Calculated properties

[DFT (r2SCAN)] a-In–Ga–Zn–O with cation ratio In:Ga:Zn = 4:2:3, Zn atom (neighbours O at 1.92, 1.97 and 2.04 Å; H at 1.74 Å; nearest metal Zn at 3.02 Å; 1.74 Å from the defect) at an O vacancy holding one H (charge -1; as H on metal; the missing O was bonded to 2 In and 2 Zn; nearest metals Zn at 1.8 Å, Zn at 1.9 Å, In at 2.1 Å, In at 2.5 Å and Zn at 3.6 Å) (remark: such values missed their lab check; a learned potential made the glass; it may ionize in a larger cell; metals trap two of the electrons, and in HSE06 such forms are almost never as stable as charge +1; the sign means little, as η is near 1): quadrupole coupling C_Q of ⁶⁷Zn = -15.0 MHz, field-gradient asymmetry η = 0.95
[r²SCAN+rVV10] Hf₂Si₂O₅N₂ in the amorphous state, reaction Hf-N + HF → Hf-F + H-N of one molecule with one Hf-N bond, single site selected for low ETS, d(Hf–N) = 2.09 Å, attacked Hf bonded to 3 O + 3 N, leaving N to 1 Si + 2 Hf at θ = 111°, 122° from this bond (remark: this method missed its lab check on reaction energies; a learned potential made the glass; other bonds change too; the search is unsure in glasses with a metal; the molecule falls apart with no barrier; the attacked bond doesn't fully break): reaction energy (from the free gas and the empty glass, negative if favourable) = -1.85 eV
[DFT (r2SCAN)] molybdenite (MoS₂) in P6₃/mmc, H in an interstitial position, 2H polytype, at the measured lattice, charge -1, Cs symmetry, local vibrational mode: the 3rd highest of 3, a bend or wag of H across its bond to S: isotope shift of the harmonic wavenumber (³⁴S in place of ³²S at an S 1.43 Å from the defect's H) = -0.4 cm-1
[optB88-vdW//PBE0-D3(BJ)] the gas-phase reaction BH2N(C(CH3)(NCH(CH3)2))(CH(CH3)2) → CH3CH(CH3)NC(CH3)NC(CH3)CH3 + BH3 (remark: the same calculation in ωB97M-V missed its lab check on main-group barriers; the saddle lies below the separated products): activation enthalpy at 298 K (one step) = 100.3 kJ/mol
[r²SCAN+rVV10] (Mg, Si)-codoped w-AlN with Mg on 8.33% and Si on 8.33% of cation sites, fully relaxed Al₄₀Mg₄Si₄N₄₈ supercell, one special quasi-random structure: static permittivity perpendicular to c (at fixed strain) = 7.94, static permittivity along c (at fixed strain) = 9.31
[HSE06 on r²SCAN geometries] a-In–Ga–Zn–O with cation ratio In:Ga:Zn = 5:1:6, Ga atom (neighbours O at 1.80, 1.82 and 1.86 Å; nearest metal Zn at 2.91 Å; 1.6 Å from the defect) with the most spin in its sphere at an O vacancy (charge +1; the missing O was bonded to 1 In, 1 Ga and 2 Zn; nearest metals Ga at 1.6 Å, In at 2.1 Å, Zn at 2.2 Å, Zn at 2.9 Å and Zn at 2.9 Å) (remark: a learned potential made the glass; it may ionize in a larger cell; this form is never the stable one in HSE06): net s spin on the atom (in its PAW sphere) = 0.041 electrons, net p spin on the atom (in its PAW sphere) = 0.073 electrons, net d spin on the atom (in its PAW sphere) = 0.015 electrons
[DD-r²SCAN] Ge, substitutional Ir impurity, spin magnetic moments of 1 and 0 μB in charge states 0 and -1, respectively (remark: the spin is unsure; such values missed their lab check): relaxation energy (charge 0, from the geometry of charge -1) = 0.16 eV, Huang Rhys factor (charge 0, from the geometry of charge -1) = 19, effective phonon energy (charge 0, along the 0/-1 configuration coordinate) = 9 meV, relaxation energy (charge -1, from the geometry of charge 0) = 0.14 eV, Huang Rhys factor (charge -1, from the geometry of charge 0) = 13, effective phonon energy (charge -1, along the 0/-1 configuration coordinate) = 11 meV
[PW6B95-D3(BJ)//ωB97X-D3(BJ) (ωB97X-V for some structures)] O-atom transfer Ru(C₆H₆)(g) + N₂O(g) → RuO(C₆H₆)(g) + N₂(g) (remark: the same calculation in ωB97M-V missed its lab check on activation energies): activation enthalpy at 298 K (from separated reactants, singlet path) = -6.8 kJ/mol
[RPBE] BeNi in Pm3̄m (remark: not checked against measurements; the lattice has imaginary phonons at 295 K in one or more functionals): product ρλ of resistivity and mean free path (constant mean free path) = 7.32 ×10⁻¹⁶ Ω m²
[r²SCAN molecular dynamics] F/Si(100) at a coverage of 13.5 nm⁻² (substrate initially bare with p(2×2) buckled dimers), recoil ejection of F from the surface, one trajectory with 7.563 eV imparted along the outward normal to the topmost atom, F, held to the surface by 1 F-Si bond, 1.18 nm² surface cell at 0 K: rise of the F (at 6.35 fs) = 0.54 Å, rise of the F (at 13.66 fs) = 1.06 Å, rise of the F (at 22.48 fs) = 1.58 Å, rise of the F (at 33.31 fs) = 2.08 Å, rise of the F (at 46.34 fs) = 2.56 Å, rise of the F (at 61.37 fs) = 3.01 Å
[r²SCAN+rVV10] Si₂₇C₁₈O₄₅H₅₄ supercell representing low-k OSG (SiCOH) with 2 terminal methyls per 3 Si, one CO2 molecule, at rest in the lowest-energy site of one cell, centered 2.52 Å from the nearest atom of the pristine glass, shortest contact O–H 2.55 Å (remark: the glass is a bond-switching model): Bader charge of the molecule = -0.03 e, longest bond length in the molecule = 1.169 Å, largest displacement of an atom of the glass = 1.73 Å, strain energy of the glass = 0.07 eV
[RPBE//r²SCAN+rVV10] clean Ge(001)-(2×1) apart from the reaction site, reaction GeH3* → GeH2* + H* (decomposition of an adsorbed fragment; the group's H moves to a surface Ge atom that is three or more bonds from its site, and its Ge atom bonds to a surface Ge atom that is two bonds from its site) at the two atoms of one dimer (Ge-GeH3 and Sn-H), surface supercell of 2.56 nm² (remark: not checked against measurements): reaction energy (to the product, at the best site found) = -0.15 eV
[hybrid DFT (HSE06)] monoclinic (P21/c) ZrO2 with Dy on 6.25% of the cation sites and compensating vacancies on 1.56% of the O sites, stress-free, one quasi-random Zr30Dy2O63 cell (remark: not checked against measurements; 4f levels left out): theoretical band gap (counting any defect levels) = 5.2 eV
[DD-r²SCAN] β-Si₃N₄, Rh incorporated on the Si sublattice, spin magnetic moments of 1 and 2 μB in charge states 0 and -1, respectively (remark: from an extrapolated curve; such barriers missed their lab check, and real ones can be far lower): classical capture barrier from the configuration-coordinate curves (hole capture at charge -1) = 1.37 eV
[ωB97X-D3(BJ)] the transition state of the gas-phase reaction Al(CH3CH(CH3)O)(CH3)2 + Si(CH3)(OSiH3)3 → Al(CH3)3 + Si(OSiH3)3(OCH(CH3)2), singlet path; second reactant: a molecular model of a methyl; surface modeled: a low-k organosilicate (remark: another of the model's groups binds in the highest saddle, which may lie too low): Al-O distance (breaking bond) = 1.80 Å, Al-O Mayer bond order (breaking bond) = 0.69, Si-C distance (breaking bond) = 2.02 Å, Si-C Mayer bond order (breaking bond) = 0.83, Al-C distance (forming bond) = 2.27 Å, Al-C Mayer bond order (forming bond) = 0.40
[DFT (PBEsol)] polar orthorhombic (Pca21) Hf0.5Zr0.5O2 with Al on 12.5% of the cation sites and compensating vacancies on 3.12% of the O sites, (001) film at 0% biaxial strain, one quasi-random Hf14Zr14Al4O62 cell, single domain, axis 1 the long one and 3 along the polarization as counted from fluorite (remark: not checked against measurements; the polar phase is strongly distorted; a more distorted form of the stress-free polar phase is lower; linear only in small strains): piezoelectric constant d33,f of a clamped film (along its normal) = -34.49 pm/V
[DFT (PBEsol)] Nb₂C in P3̄m1, after r2SCAN structural relaxation (remark: the lattice has imaginary phonons at 295 K in one or more functionals): mean Fermi velocity = 4.06 ×10⁵ m/s
[a collision-limit estimate on ωB97M-V//PBE0-D3(BJ)] gas-phase reaction [BH2(NMe2)]2 → 2 BH2(NMe2) (remark: not checked against measurements): log10 of an upper bound on the high-pressure rate constant in s⁻¹ (200 °C) = 11.1, log10 of an upper bound on the high-pressure rate constant in s⁻¹ (300 °C) = 12.6
[rev-vdW-DF2] CH₃Cl(a) → CH₃(a) + Cl(a) on Al₃Sc(111)-Al/Sc (remark: this method missed its lab check): activation barrier from the adsorbed reactant = 0.56 eV, energy of the transition state relative to the gas-phase reactant = -0.04 eV
[optB88-vdW//rev-vdW-DF2] the reaction cyclo[BBB]* → BBB* on Rh(111) (remark: the same calculation in rev-vdW-DF2 missed its lab check; the saddle has no imaginary mode on a rigid slab): activation barrier from the adsorbed reactant = 0.00 eV
[LAK on r²SCAN geometries] a-In–Ga–Zn–O with cation ratio In:Ga:Zn = 2:3:1, In atom (neighbours O at 2.03, 2.09, 2.11, 2.13 and 2.43 Å; nearest metal Ga at 3.14 Å; 2.42 Å from the defect) at an O vacancy (charge +1; the missing O was bonded to 2 In, 1 Ga and 1 Zn; nearest metals Zn at 1.6 Å, In at 1.9 Å, In at 2.4 Å, Ga at 2.6 Å and Ga at 3.7 Å) (remark: not checked against measurements; a learned potential made the glass; it may ionize in a larger cell; the isotropic part lacks core polarization; this form is never the stable one in HSE06): isotropic ¹¹⁵In hyperfine coupling = 61.5 MHz, principal ¹¹⁵In hyperfine value (smallest in size) = 60.7 MHz, principal ¹¹⁵In hyperfine value (middle in size) = 61.5 MHz, principal ¹¹⁵In hyperfine value (largest in size) = 62.4 MHz
[dielectric-dependent range-separated hybrid r²SCAN] h-BN (monolayer, free-standing), defect: Cl_N (remark: the conduction band edge is a weakly bound state; such values missed their lab check): transition level below conduction band (+2/+1) = 6.78 eV, transition level below conduction band (+1/0) = 6.29 eV, transition level below conduction band (0/-1) = 1.03 eV
[RPBE//r²SCAN+rVV10] O-precovered Mo(110) (θ = 0.5 ML, threefold hollows, 2×1 structure), reaction Ru(dmbd)(CO)3 → C9H9O3Ru* + H* (by C-H scission, on the surface's metal atoms; Ru(dmbd)(CO)3 = tricarbonyl(2,3-dimethylbutadiene)ruthenium), supercell area of 1.12 nm² (remark: r2SCAN+rVV10 missed its lab check on barriers): transition-state energy (relative to the separated reactants) = 2.76 eV
[harmonic transition-state theory on optB88-vdW//rev-vdW-DF2] HI* → H* + I* on Si-terminated NbSi₂(101̄2) (remark: the same calculation in rev-vdW-DF2 missed its lab check on barriers; the surface itself rearranges): log10 of the forward rate constant in s⁻¹ (200 °C) = 12.1, log10 of the forward rate constant in s⁻¹ (300 °C) = 12.2, log10 of the forward rate constant in s⁻¹ (400 °C) = 12.3, log10 of the backward rate constant in s⁻¹ (300 °C, per site at unit coverages) = -2.2, log10 of the reaction probability per collision from the gas (300 °C) = -0.2
[r²SCAN+rVV10] wurtzite AlN with La on 33.3% of the cation sites, (0001) film at +1% biaxial strain, one quasi-random Al32La16N48 cell (remark: not checked against measurements): longitudinal sound speed along c at open circuit = 7.10 km/s
[transition-state theory on HSE06-D3(BJ)//r²SCAN+rVV10] low-cristobalite SiO₂(101) with 4.9 single silanol groups per square nanometre, reaction O-Mg(C5H5)* + NH3 → O-Mg(NH2)* + CpH (co-reactant's ligand exchange; following O-H* + MgCp2 → O-Mg(C5H5)* + CpH; the grafted Mg is bonded to one O and one OH of the surface), surface supercell of 1.63 nm² (remark: r2SCAN+rVV10 missed its lab check on barriers): log10 of the rate of crossing the barrier in s⁻¹ (from the gas at 1 Torr, per free site, 200 °C) = -1.2, log10 of the rate of crossing the barrier in s⁻¹ (from the gas at 1 Torr, per free site, 300 °C) = -0.6, log10 of the rate of crossing the barrier in s⁻¹ (from the gas at 1 Torr, per free site, 400 °C) = -0.2, log10 of the rate constant of crossing the barrier in s⁻¹ (from the adsorbed state, 100 °C) = -4.7, log10 of the rate constant of crossing the barrier in s⁻¹ (from the adsorbed state, 200 °C) = -1.0, log10 of the rate constant of crossing the barrier in s⁻¹ (from the adsorbed state, 300 °C) = 1.4
[hybrid DFT (HSE06)] Si dangling bond (backed by three N) with added O near the interface of SiO2 on Si3N4, depth in a-Si₃N₄ = 2.0 Å, relative to interface 1 (remark: one site in one model; shallow levels aren't counted; a lower structure may be missing; the defect moves or rebonds away from this site): stable charge with the Fermi level at the VBM of amorphous Si3N4 = 0.00 e, stable charge with the Fermi level at the CBM of amorphous Si3N4 = -1 e
[RPBE//rev-vdW-DF2] acetylacetonate (acac) adlayer on Al/Ni-terminated NiAl(110), 1.64 nm² cell, acac: acetylacetonate (remark: not checked against measurements): mean formation energy per adsorbate (0.6 per nm², against CH4(g), H2O(g) and H2(g)) = 6.69 eV, mean formation energy per adsorbate (1.2 per nm², against CH4(g), H2O(g) and H2(g)) = 5.90 eV, mean formation energy per adsorbate (1.8 per nm², against CH4(g), H2O(g) and H2(g)) = 5.97 eV, mean formation energy per adsorbate (2.4 per nm², against CH4(g), H2O(g) and H2(g)) = 5.98 eV, mean formation energy per adsorbate (3.0 per nm², against CH4(g), H2O(g) and H2(g)) = 6.23 eV, mean formation energy per adsorbate (3.7 per nm², against CH4(g), H2O(g) and H2(g)) = 6.79 eV
[RPBE] Au_3/(2×2)-O/Ru(0001) (θ_O = 0.25 ML, O at hcp sites), not reacted with the substrate (remark: the same calculation in r2SCAN+rVV10 missed its lab check): energy of the heaped or upright form less the flat-lying form = 0.14 eV
[harmonic transition-state theory on rev-vdW-DF2] HCO(ads) → CH(ads) + O(ads) on Si-terminated Mo₃Si(110) (remark: this method missed its lab check on barriers): log10 of the forward rate constant in s⁻¹ (200 °C) = 9.2, log10 of the forward rate constant in s⁻¹ (300 °C) = 9.9, log10 of the forward rate constant in s⁻¹ (400 °C) = 10.4, log10 of the backward rate constant in s⁻¹ (300 °C, per site at unit coverages) = 1.9
[PBE0-D3(BJ)] the gas-phase reaction Ga(tBu)3 → GaH(tBu)2 + Me2C=CH2 (remark: the same calculation in ωB97M-V missed its lab check): activation enthalpy at 298 K (one step) = 138.4 kJ/mol, activation entropy at 298 K and 1 bar (one step) = 3 J/(mol K)
[B3LYP-D4/C-PCM] first TS in the Si-O bond-breaking reaction of HF₂⁻(aq) with the SiO₂ model cluster Si(OH)₃-OSi(OH)₃, no further explicit waters, etchant at 1 mol/L, associative path; at this point: Si-F forms: Si-O distance (bond to the leaving group) = 1.672 Å, magnitude of the imaginary frequency = 134 cm-1, Si-F distance (forming bond) = 2.157 Å, angle between the forming bond and the bond to the leaving group = 179 degrees